First-principles data

Task: estimate the HSE06 result for a complex of a Ta-on-Hf substitution and a Zr-on-Hf substitution in ferroelectric orthorhombic HfO₂ (charge -1, spin 1, about C1 symmetry, nucleus: O with 2 Hf at 2.11 to 2.15 Å, 1 Ta at 2.18 Å and 1 Zr at 2.24 Å, 2.18 Å from the atom with the most spin) (remark: the electron may be partly the host's own).
Answer: oxygen-17 hyperfine interaction tensor eigenvalue closest to zero 0.41 MHz, ¹⁷O A-tensor eigenvalue of intermediate magnitude -4.12 MHz, ¹⁷O HFC principal value Aii (greatest in magnitude) 5.01 MHz and A_iso^core(¹⁷O) 1.62 MHz

Q: What does HSE06 give for a complex of a C-on-O substitution and a Ti-on-Hf substitution in HfZrO₄ [Pc] (polar orthorhombic phase, Hf and Zr in alternate (001) planes, charge +1, spin 1/2, on the O site with 2 Hf and 1 Zr at a mean 2.11 Å, about C1 symmetry, nucleus: O with 2 Zr at 2.00 to 2.08 Å and 1 Ti at 2.33 Å, 2.64 Å from the atom with the most spin) (remark: this charge is never the stable one)?
A: The oxygen-17 hyperfine interaction tensor eigenvalue closest to zero is -8.75 MHz, the ¹⁷O A-tensor eigenvalue of intermediate magnitude is -8.89 MHz, the ¹⁷O HFC principal value Aii (greatest in magnitude) is -21.4 MHz and the A_iso^core(¹⁷O) is 3.20 MHz.

Task: estimate the HSE06 result for a complex of a N-on-O substitution and an Al vacancy in theta-Al₂O₃ (charge +3, spin 1/2, on the Al site with 4 O at a mean 1.77 Å and the O site with 3 Al at a mean 1.83 Å, about Cs symmetry, nucleus: O with 3 Al at 1.76 to 1.86 Å, 2.99 Å from the atom with the most spin, mean of 2 alike).
Answer: oxygen-17 hyperfine interaction tensor eigenvalue closest to zero -2.53 MHz, ¹⁷O A-tensor eigenvalue of intermediate magnitude -2.58 MHz, ¹⁷O HFC principal value Aii (greatest in magnitude) -6.68 MHz and A_iso^core(¹⁷O) 0.86 MHz

Task: estimate the HSE06 result for a Ni-on-Zr substitution in monoclinic ZrO₂ (charge 0, spin 1, about C1 symmetry, nucleus: O with 3 Zr at 2.05 to 2.20 Å, 4.08 Å from the atom with the most spin) (remark: a lower, rearranged state exists).
Answer: oxygen-17 hyperfine interaction tensor eigenvalue closest to zero -0.83 MHz, ¹⁷O A-tensor eigenvalue of intermediate magnitude -1.02 MHz, ¹⁷O HFC principal value Aii (greatest in magnitude) -11.9 MHz and A_iso^core(¹⁷O) 2.96 MHz